Calculated properties

Crystal & Symmetry & Method & Result \\
\hline
K$_{2}$CdBrCl$_{3}$ & Immm, orthorhombic & r2SCAN+rVV10 & calculated band gap 3.57 eV \\
ZnMnF6 & P-31c & r2SCAN+U & electron mass (in the ab plane) 2.9 m_e; electron mass (along c) 1.7 m_e \\
Ba$_{3}$V$_{4}$S$_{13}$ & C2/c, monoclinic & r2SCAN + SOC & valence spin splitting 0.00 meV; valence spin splitting coefficient α 0.00 eV Å; conduction spin splitting 0.00 meV; conduction spin splitting coefficient α 0.00 eV Å \\
C$_{7}$H$_{5}$FO$_{3}$ & P2$_{1}$/c, monoclinic & r2SCAN+rVV10 & volume 9.2 Å³ per atom \\
Br6 K2 Mn1 Rb1 & P21/c & r2SCAN+U+rVV10 & nearest neighbours (Mn–Br) 2.49 Å; nearest neighbours (K–Br) 3.23 Å; nearest neighbours (Rb–Br) 3.33 Å \\
Rb$_{2}$TlAsF$_{6}$ & R3, rhombohedral & r2SCAN shifted to the HSE06 gap & refractive index at 589 nm (across c) 1.66; refractive index at 589 nm (along c) 1.63 \\
Cr2Ni5Rh2 & C2/m & DFT (r2SCAN) & net magnetic moment 0.00 μB per atom \\
Ta$_{2}$NbSb & P4$_{2}$/mmc, tetragonal & DFT (r2SCAN) & unscreened plasma energy of free electrons 2.55 eV; lowest plasmon 20.51 eV; sunlight absorbed by an opaque piece 42 %; daylight through a 10 nm film 17 %; width of hyperbolic range 0.00 eV; mean interband ε2 from 800 to 2500 nm 44 \\